Relaxed structures from a DFT study of Al on Si's site next to N on O's site in Si2N2O (Cmc21)

They can include metastable forms and reference structures, such as a clean host or a free molecule. Learned potentials proposed many of the starting structures, and made any amorphous part.

A periodic cell (AlN65O31Si63, charge -2), relaxed in DD-r2SCAN (31.1% exact exchange):
160
Lattice="-4.4162 -8.2106 -9.6588 4.4162 8.2106 -9.6588 13.2486 2.7369 0" pbc="T T T"
N 1.924 -0.677 -17.653
N 6.368 2.062 -17.654
N 11.311 2.063 -17.658
O 8.846 1.123 -17.16
O 13.246 3.872 -17.118
Si 1.563 0.822 -16.883
Si 7.286 0.819 -16.908
Si 10.412 0.816 -16.901
Si 11.677 3.559 -16.88
N 10.785 0.665 -15.251
N 2.458 -2.054 -15.23
N 1.987 0.675 -15.244
N 6.938 0.689 -15.237
N 2.497 3.401 -15.233
N 6.344 3.432 -15.239
N 11.269 3.411 -15.241
O 8.809 4.358 -14.88
O -0.001 -1.117 -14.784
O 4.463 1.591 -14.836
O 8.838 -1.152 -14.733
Si 1.544 -0.791 -14.458
Si 7.281 -0.819 -14.489
Si 10.403 -0.82 -14.486
Si 2.913 1.9 -14.476
Si 5.999 1.922 -14.503
Si 11.687 1.927 -14.458
Si 7.282 4.668 -14.512
Si 10.356 4.66 -14.48
N 2.478 -3.414 -12.817
N 6.354 -3.416 -12.829
N 1.968 -0.667 -12.824
N 6.892 -0.674 -12.829
N 10.74 -0.713 -12.816
N 2.743 2.024 -12.797
N 11.311 1.997 -12.842
N 6.349 2.071 -12.831
N 6.967 4.807 -12.832
N 10.533 4.831 -12.838
N 15.211 7.51 -12.822
N 13.349 4.176 -12.563
O -0.004 -4.356 -12.312
O 4.424 -1.62 -12.304
O 8.827 1.113 -12.299
O 4.474 3.995 -12.279
O 8.793 6.785 -12.232
Si -1.573 -4.66 -12.074
Si 1.564 -4.65 -12.073
Si 2.847 -1.894 -12.077
Si 5.983 -1.916 -12.076
Si 7.269 0.827 -12.075
Si 10.413 0.83 -12.08
Si 1.533 0.912 -12.126
Si 2.925 3.548 -12.077
Si 6.018 3.586 -12.076
Al 11.775 3.651 -12.102
Si 7.268 6.323 -12.066
Si 10.342 6.301 -12.08
N -1.936 -4.807 -10.408
N 1.934 -4.797 -10.408
N 6.881 -4.8 -10.417
N 2.482 -2.057 -10.411
N 6.359 -2.063 -10.414
N 1.963 0.674 -10.423
N 6.894 0.673 -10.412
N 10.768 0.668 -10.402
N 2.517 3.419 -10.412
N 6.383 3.41 -10.412
N 6.86 6.144 -10.411
N 10.753 6.16 -10.407
N 11.325 8.89 -10.409
N 15.186 8.883 -10.414
N 11.32 3.416 -10.318
O 0.005 -6.615 -9.885
O 4.412 -3.872 -9.892
O 0.001 -1.169 -9.869
O 8.834 -1.149 -9.886
O 4.433 1.611 -9.869
O 8.829 4.374 -9.873
O 4.405 7.091 -9.902
O 13.255 7.078 -9.877
Si -1.562 -6.303 -9.656
Si 1.572 -6.3 -9.658
Si 5.977 -3.559 -9.658
Si 2.845 -3.549 -9.662
Si 1.556 -0.802 -9.684
Si 7.273 -0.824 -9.66
Si 10.402 -0.82 -9.658
Si 2.854 1.901 -9.673
Si 5.993 1.918 -9.656
Si 11.683 1.932 -9.656
Si 10.413 4.639 -9.658
Si 5.968 7.387 -9.654
Si 11.684 7.374 -9.665
Si 14.824 7.373 -9.668
Si 16.088 10.126 -9.659
Si 7.273 4.66 -9.65
N -1.942 -6.159 -7.998
N 2.471 -3.409 -7.999
N 6.36 -3.412 -8.004
N 1.931 -0.67 -8.004
N 6.889 -0.673 -8.003
N 10.766 -0.695 -7.988
N 11.331 2.033 -7.963
N 2.479 2.059 -8
N 6.374 2.065 -7.992
N 6.89 4.805 -7.987
N 10.745 4.802 -7.97
N 11.308 7.534 -7.995
N 15.201 7.53 -8.004
O -0.001 -4.352 -7.494
O 4.412 -1.601 -7.496
O 8.84 1.121 -7.476
O 4.423 3.86 -7.477
O 13.239 3.885 -7.462
O 8.819 6.63 -7.462
Si 2.844 -1.903 -7.255
Si 1.555 0.826 -7.254
Si 11.671 3.555 -7.25
Si -1.565 -4.665 -7.238
Si 1.563 -4.65 -7.246
Si 5.978 -1.916 -7.247
Si 7.276 0.817 -7.238
Si 10.406 0.807 -7.233
Si 2.856 3.553 -7.247
Si 5.988 3.56 -7.237
Si 7.254 6.306 -7.226
Si 10.383 6.301 -7.24
N 6.354 -2.055 -5.599
N 2.464 -2.043 -5.591
N 1.932 0.681 -5.585
N 6.899 0.673 -5.578
N 10.765 0.66 -5.568
N 2.485 3.409 -5.582
N 6.355 3.412 -5.574
N 11.297 3.414 -5.578
N 10.762 6.164 -5.573
O -0.014 -1.127 -5.087
O 8.835 -1.12 -5.08
O 4.42 1.597 -5.062
O 8.823 4.351 -5.063
Si 10.399 -0.851 -4.817
Si 1.546 -0.817 -4.837
Si 7.269 -0.841 -4.822
Si 2.854 1.91 -4.831
Si 5.987 1.908 -4.825
Si 11.67 1.91 -4.835
Si 7.256 4.667 -4.823
Si 10.389 4.657 -4.833
N 1.889 -0.687 -3.169
N 6.882 -0.675 -3.168
N 2.484 2.042 -3.166
N 6.362 2.06 -3.163
N 11.313 2.051 -3.167
O 8.841 1.116 -2.66
O 13.24 3.885 -2.642
Si 1.554 0.818 -2.415
Si 7.273 0.809 -2.418
Si 10.406 0.797 -2.42
Si 11.677 3.554 -2.418
N 1.938 0.672 -0.754

A periodic cell (AlN65O31Si63, net moment 2 μB), relaxed in r2SCAN:
160
Lattice="-4.4423 -8.2515 -9.7119 4.4423 8.2515 -9.7119 13.327 2.7505 0" pbc="T T T"
N 1.937 -0.679 -17.754
N 6.374 2.06 -17.741
N 11.385 2.071 -17.746
O 8.883 1.16 -17.255
O 13.323 3.92 -17.266
Si 1.569 0.841 -17.014
Si 7.315 0.829 -17
Si 10.453 0.831 -16.994
Si 11.758 3.585 -16.995
N 1.937 0.703 -15.351
N 2.492 -2.06 -15.312
N 6.957 0.689 -15.32
N 10.808 0.695 -15.316
N 2.519 3.439 -15.321
N 6.364 3.43 -15.305
N 11.381 3.445 -15.322
O -0.02 -1.155 -14.928
O 8.91 -1.177 -14.852
O 4.442 1.569 -14.794
O 8.871 4.334 -14.838
Si 1.534 -0.799 -14.596
Si 7.352 -0.821 -14.596
Si 10.474 -0.824 -14.572
Si 2.867 1.92 -14.566
Si 6.011 1.917 -14.559
Si 11.76 1.933 -14.582
Si 7.306 4.673 -14.567
Si 10.436 4.672 -14.569
N 2.494 -3.513 -12.924
N 6.438 -3.44 -12.908
N 7.057 -0.668 -12.898
N 10.832 -0.677 -12.895
N 1.792 -0.597 -12.942
N 2.493 2.084 -12.895
N 6.393 2.062 -12.885
N 11.44 2.075 -12.895
N 6.952 4.816 -12.889
N 10.774 4.808 -12.89
N 15.266 7.571 -12.892
O 0.008 -4.354 -12.377
N 4.533 -1.593 -12.35
O 8.927 1.215 -12.376
O 4.447 3.909 -12.395
O 8.879 6.683 -12.38
O 13.285 4.05 -12.328
Si -1.561 -4.671 -12.139
Si 1.582 -4.706 -12.141
Al 2.715 -1.903 -12.136
Si 6.215 -1.935 -12.138
Si 10.495 0.842 -12.141
Si 1.518 0.872 -12.141
Si 7.365 0.863 -12.129
Si 2.875 3.583 -12.139
Si 6.015 3.58 -12.137
Si 11.742 3.602 -12.131
Si 7.313 6.331 -12.138
Si 10.445 6.326 -12.136
N -1.931 -4.818 -10.467
N 1.957 -4.83 -10.458
N 6.942 -4.827 -10.465
N 6.459 -2.084 -10.46
N 1.93 0.69 -10.465
N 6.962 0.684 -10.465
N 10.848 0.682 -10.467
N 2.515 3.437 -10.462
N 6.378 3.431 -10.462
N 11.357 3.43 -10.462
N 6.937 6.182 -10.466
N 10.818 6.179 -10.46
N 11.393 8.923 -10.458
N 15.261 8.931 -10.461
N 2.484 -2.066 -10.356
O 0.007 -6.668 -9.964
O 4.448 -3.89 -9.957
O 8.908 -1.146 -9.954
O 4.444 1.576 -9.963
O 8.872 4.343 -9.957
O 4.44 7.093 -9.965
O 13.33 7.077 -9.952
O -0.005 -1.129 -9.946
Si -1.561 -6.329 -9.716
Si 1.577 -6.335 -9.708
Si 2.869 -3.575 -9.687
Si 6.016 -3.591 -9.704
Si 1.568 -0.815 -9.679
Si 7.347 -0.812 -9.688
Si 10.482 -0.824 -9.71
Si 2.87 1.917 -9.713
Si 6.011 1.918 -9.712
Si 11.754 1.932 -9.705
Si 7.304 4.675 -9.707
Si 10.441 4.672 -9.704
Si 6.012 7.424 -9.713
Si 11.759 7.412 -9.707
Si 14.899 7.417 -9.707
Si 16.196 10.164 -9.705
N -1.936 -6.174 -8.047
N 2.528 -3.456 -7.999
N 6.379 -3.43 -8.035
N 1.92 -0.672 -8.001
N 6.947 -0.683 -8.03
N 10.837 -0.676 -8.035
N 2.505 2.069 -8.034
N 6.384 2.061 -8.041
N 11.384 2.074 -8.031
N 6.943 4.821 -8.033
N 10.811 4.82 -8.028
N 11.39 7.564 -8.031
N 15.271 7.571 -8.033
O 0.007 -4.339 -7.538
O 4.438 -1.578 -7.534
O 8.885 1.156 -7.536
O 4.448 3.909 -7.548
O 13.321 3.934 -7.527
O 8.879 6.67 -7.521
Si -1.562 -4.669 -7.284
Si 1.573 -4.679 -7.271
Si 2.867 -1.921 -7.277
Si 6.004 -1.92 -7.279
Si 1.563 0.842 -7.269
Si 7.316 0.83 -7.275
Si 10.457 0.831 -7.281
Si 2.881 3.58 -7.286
Si 6.016 3.573 -7.288
Si 11.754 3.585 -7.283
Si 7.305 6.335 -7.274
Si 10.447 6.335 -7.28
N 2.502 -2.062 -5.6
N 6.373 -2.068 -5.606
N 1.926 0.697 -5.594
N 6.951 0.673 -5.604
N 10.819 0.684 -5.607
N 2.527 3.442 -5.607
N 6.392 3.413 -5.624
N 11.389 3.433 -5.608
N 10.829 6.195 -5.601
O -0.002 -1.16 -5.103
O 8.89 -1.172 -5.112
O 4.442 1.578 -5.118
O 8.89 4.36 -5.107
Si 1.569 -0.823 -4.853
Si 7.319 -0.841 -4.852
Si 10.459 -0.833 -4.855
Si 2.879 1.925 -4.854
Si 6.012 1.909 -4.854
Si 11.755 1.918 -4.857
Si 7.302 4.664 -4.857
Si 10.459 4.674 -4.869
N 1.936 -0.684 -3.179
N 6.96 -0.708 -3.175
N 6.353 2.019 -3.173
N 2.506 2.071 -3.18
N 11.386 2.058 -3.181
O 8.879 1.158 -2.678
O 13.336 3.906 -2.668
Si 1.584 0.828 -2.426
Si 7.311 0.808 -2.424
Si 10.447 0.823 -2.424
Si 11.776 3.547 -2.42
N 1.945 0.683 -0.753

A periodic cell (AlN65O31Si63, charge -1, net moment 1 μB), relaxed in r2SCAN:
160
Lattice="-4.4423 -8.2515 -9.7119 4.4423 8.2515 -9.7119 13.327 2.7505 0" pbc="T T T"
N 1.944 -0.68 -17.755
N 6.378 2.057 -17.742
N 11.382 2.072 -17.748
O 8.884 1.153 -17.252
O 13.324 3.914 -17.261
Si 1.57 0.834 -17.006
Si 7.313 0.823 -16.995
Si 10.455 0.831 -16.994
Si 11.753 3.588 -17.002
N 2.471 -2.069 -15.32
N 1.941 0.696 -15.344
N 6.956 0.682 -15.318
N 10.816 0.697 -15.317
N 2.513 3.435 -15.319
N 6.37 3.426 -15.307
N 11.377 3.447 -15.327
O 8.916 -1.164 -14.866
O -0.017 -1.143 -14.93
O 4.444 1.584 -14.801
O 8.871 4.341 -14.836
Si 1.542 -0.81 -14.573
Si 7.353 -0.828 -14.574
Si 10.474 -0.82 -14.572
Si 2.868 1.915 -14.562
Si 6.014 1.911 -14.558
Si 11.766 1.936 -14.584
Si 7.304 4.673 -14.57
Si 10.438 4.675 -14.572
N 2.502 -3.511 -12.915
N 6.433 -3.446 -12.9
N 7.096 -0.679 -12.88
N 10.829 -0.674 -12.893
N 1.78 -0.617 -12.921
N 2.492 2.079 -12.893
N 6.399 2.058 -12.886
N 11.444 2.077 -12.896
N 6.95 4.814 -12.891
N 10.778 4.809 -12.893
N 15.268 7.569 -12.89
N 4.544 -1.6 -12.703
O 0.003 -4.359 -12.376
O 8.933 1.242 -12.367
O 4.448 3.904 -12.394
O 8.88 6.678 -12.38
O 13.289 4.059 -12.324
Al 2.855 -1.877 -12.15
Si 6.095 -1.908 -12.174
Si -1.563 -4.67 -12.138
Si 1.586 -4.687 -12.144
Si 7.373 0.846 -12.133
Si 10.494 0.848 -12.139
Si 1.52 0.853 -12.141
Si 2.874 3.577 -12.14
Si 6.018 3.572 -12.14
Si 11.749 3.603 -12.132
Si 7.312 6.328 -12.14
Si 10.448 6.325 -12.138
N -1.936 -4.82 -10.466
N 1.947 -4.827 -10.457
N 6.948 -4.822 -10.464
N 6.425 -2.073 -10.476
N 1.927 0.692 -10.462
N 6.967 0.687 -10.465
N 10.85 0.681 -10.465
N 2.515 3.438 -10.461
N 6.38 3.431 -10.465
N 11.357 3.429 -10.464
N 6.936 6.182 -10.469
N 10.823 6.179 -10.464
N 11.391 8.924 -10.461
N 15.263 8.933 -10.461
N 2.51 -2.059 -10.364
O 0.005 -6.671 -9.956
O 4.445 1.584 -9.958
O 8.874 4.349 -9.963
O 4.44 7.092 -9.959
O 13.331 7.082 -9.95
O 4.446 -3.92 -9.949
O -0.003 -1.127 -9.944
O 8.903 -1.146 -9.949
Si -1.563 -6.33 -9.713
Si 1.578 -6.329 -9.71
Si 2.87 -3.564 -9.7
Si 6.011 -3.572 -9.724
Si 1.58 -0.832 -9.696
Si 7.327 -0.831 -9.712
Si 10.474 -0.824 -9.709
Si 2.868 1.914 -9.714
Si 6.017 1.915 -9.715
Si 11.759 1.932 -9.703
Si 7.304 4.674 -9.708
Si 10.444 4.672 -9.706
Si 6.013 7.423 -9.711
Si 11.758 7.415 -9.708
Si 14.902 7.419 -9.707
Si 16.195 10.174 -9.709
N -1.941 -6.177 -8.044
N 2.526 -3.456 -8.003
N 6.379 -3.427 -8.043
N 1.917 -0.675 -8.007
N 6.946 -0.684 -8.039
N 10.839 -0.677 -8.034
N 2.502 2.069 -8.034
N 6.388 2.063 -8.043
N 11.384 2.075 -8.029
N 6.943 4.821 -8.037
N 10.813 4.818 -8.034
N 11.385 7.564 -8.036
N 15.275 7.571 -8.033
O 0.007 -4.347 -7.533
O 4.436 -1.577 -7.523
O 8.887 1.152 -7.533
O 4.451 3.905 -7.547
O 13.318 3.933 -7.521
O 8.882 6.663 -7.514
Si -1.563 -4.672 -7.281
Si 1.578 -4.681 -7.274
Si 2.863 -1.923 -7.284
Si 6.005 -1.919 -7.287
Si 1.561 0.837 -7.274
Si 7.315 0.826 -7.283
Si 10.459 0.831 -7.279
Si 2.883 3.578 -7.285
Si 6.022 3.574 -7.282
Si 11.749 3.586 -7.273
Si 7.306 6.33 -7.266
Si 10.454 6.33 -7.272
N 2.497 -2.064 -5.603
N 6.376 -2.067 -5.611
N 1.93 0.697 -5.598
N 6.949 0.674 -5.608
N 10.823 0.682 -5.605
N 2.53 3.443 -5.606
N 6.396 3.417 -5.621
N 11.379 3.435 -5.603
N 10.864 6.183 -5.613
O -0.004 -1.155 -5.102
O 8.889 -1.168 -5.108
O 4.444 1.579 -5.117
O 8.888 4.35 -5.147
Si 1.567 -0.823 -4.856
Si 7.317 -0.837 -4.856
Si 10.46 -0.833 -4.854
Si 2.88 1.926 -4.855
Si 6.016 1.917 -4.855
Si 11.751 1.927 -4.854
Si 7.313 4.674 -4.84
Si 10.446 4.688 -4.849
N 1.942 -0.684 -3.182
N 6.957 -0.705 -3.179
N 6.35 2.023 -3.172
N 2.504 2.071 -3.182
N 11.391 2.057 -3.176
O 8.88 1.152 -2.678
O 13.34 3.895 -2.669
Si 1.583 0.827 -2.427
Si 7.308 0.814 -2.427
Si 10.451 0.825 -2.425
Si 11.77 3.564 -2.423
N 1.948 0.681 -0.754

A periodic cell (AlN65O31Si63, charge -2), relaxed in r2SCAN:
160
Lattice="-4.4423 -8.2515 -9.7119 4.4423 8.2515 -9.7119 13.327 2.7505 0" pbc="T T T"
N 11.385 2.071 -17.752
N 1.928 -0.682 -17.748
N 6.398 2.07 -17.748
O 8.899 1.146 -17.263
O 13.324 3.908 -17.22
Si 1.571 0.828 -16.975
Si 7.33 0.824 -17
Si 10.472 0.821 -16.993
Si 11.747 3.578 -16.972
N 2.48 -2.062 -15.311
N 1.993 0.68 -15.326
N 6.986 0.694 -15.318
N 10.841 0.67 -15.331
N 2.519 3.421 -15.314
N 11.342 3.43 -15.322
N 6.374 3.451 -15.32
O 8.86 4.362 -14.967
O -0.001 -1.137 -14.874
O 4.489 1.582 -14.924
O 8.89 -1.176 -14.823
Si 7.326 -0.825 -14.567
Si 10.463 -0.826 -14.565
Si 2.932 1.908 -14.554
Si 6.032 1.93 -14.581
Si 7.327 4.689 -14.589
Si 10.415 4.682 -14.557
Si 1.552 -0.796 -14.537
Si 11.757 1.935 -14.536
N 2.501 -3.433 -12.885
N 6.383 -3.435 -12.896
N 1.969 -0.671 -12.891
N 6.941 -0.68 -12.896
N 10.795 -0.718 -12.883
N 2.765 2.031 -12.865
N 11.388 2.007 -12.908
N 6.38 2.079 -12.899
N 7.013 4.829 -12.899
N 10.591 4.851 -12.904
N 15.293 7.546 -12.889
N 13.427 4.218 -12.637
O -0.004 -4.36 -12.388
O 4.45 -1.609 -12.38
O 8.881 1.138 -12.376
O 4.499 4.03 -12.355
O 8.846 6.834 -12.309
Si 1.534 0.921 -12.192
Al 11.85 3.672 -12.167
Si -1.58 -4.681 -12.139
Si 1.572 -4.672 -12.138
Si 2.865 -1.901 -12.142
Si 6.016 -1.923 -12.141
Si 7.316 0.833 -12.141
Si 10.475 0.837 -12.146
Si 2.942 3.566 -12.143
Si 6.05 3.605 -12.141
Si 10.401 6.333 -12.146
Si 7.314 6.356 -12.132
N -1.94 -4.828 -10.462
N 1.938 -4.819 -10.463
N 6.93 -4.822 -10.471
N 2.505 -2.065 -10.465
N 6.389 -2.071 -10.468
N 1.966 0.679 -10.477
N 6.944 0.679 -10.467
N 10.825 0.675 -10.457
N 2.539 3.437 -10.466
N 6.412 3.429 -10.466
N 6.911 6.176 -10.465
N 10.809 6.191 -10.462
N 11.398 8.935 -10.464
N 15.269 8.928 -10.468
N 11.398 3.436 -10.372
O 4.438 -3.908 -9.955
O 4.431 7.107 -9.965
O 0.005 -6.665 -9.948
O 0.001 -1.193 -9.931
O 8.887 -1.172 -9.95
O 4.459 1.601 -9.932
O 8.882 4.375 -9.936
O 13.333 7.096 -9.941
Si -1.57 -6.336 -9.708
Si 1.579 -6.334 -9.71
Si 2.864 -3.568 -9.715
Si 6.011 -3.579 -9.71
Si 1.563 -0.807 -9.735
Si 7.318 -0.829 -9.713
Si 10.462 -0.825 -9.71
Si 2.872 1.907 -9.724
Si 6.027 1.926 -9.708
Si 11.755 1.94 -9.708
Si 7.319 4.681 -9.702
Si 10.474 4.659 -9.709
Si 6.003 7.422 -9.706
Si 11.754 7.408 -9.718
Si 14.91 7.407 -9.72
Si 16.186 10.174 -9.71
N -1.946 -6.191 -8.039
N 2.493 -3.428 -8.04
N 6.39 -3.431 -8.045
N 1.934 -0.675 -8.044
N 6.938 -0.678 -8.044
N 10.823 -0.699 -8.029
N 11.406 2.041 -8.004
N 2.502 2.067 -8.04
N 6.404 2.073 -8.033
N 6.939 4.827 -8.028
N 10.8 4.824 -8.01
N 11.382 7.569 -8.036
N 15.283 7.565 -8.045
O -0.001 -4.357 -7.544
O 4.438 -1.592 -7.546
O 8.892 1.145 -7.526
O 4.449 3.898 -7.527
O 13.318 3.922 -7.511
O 8.871 6.681 -7.512
Si -1.572 -4.686 -7.277
Si 1.571 -4.671 -7.285
Si 2.863 -1.911 -7.294
Si 6.012 -1.923 -7.286
Si 1.563 0.832 -7.292
Si 7.321 0.824 -7.277
Si 10.466 0.814 -7.272
Si 2.875 3.573 -7.286
Si 6.021 3.579 -7.276
Si 11.743 3.575 -7.288
Si 7.3 6.339 -7.265
Si 10.443 6.334 -7.278
N 2.487 -2.052 -5.618
N 6.384 -2.063 -5.627
N 1.936 0.686 -5.612
N 6.947 0.678 -5.606
N 10.821 0.665 -5.595
N 2.508 3.428 -5.609
N 6.385 3.431 -5.602
N 11.372 3.433 -5.605
N 10.818 6.197 -5.6
O -0.014 -1.152 -5.122
O 8.887 -1.143 -5.117
O 4.446 1.587 -5.099
O 8.875 4.355 -5.1
Si 1.553 -0.823 -4.862
Si 2.873 1.917 -4.856
Si 6.021 1.916 -4.851
Si 11.742 1.918 -4.86
Si 10.449 4.679 -4.858
Si 10.459 -0.857 -4.843
Si 7.314 -0.847 -4.848
Si 7.301 4.688 -4.848
N 1.894 -0.692 -3.183
N 6.93 -0.682 -3.183
N 2.506 2.05 -3.18
N 6.392 2.068 -3.178
N 11.388 2.06 -3.181
O 8.893 1.138 -2.683
O 13.319 3.922 -2.666
Si 1.562 0.824 -2.428
Si 7.317 0.814 -2.431
Si 10.465 0.803 -2.432
Si 11.748 3.573 -2.43
N 1.941 0.677 -0.755
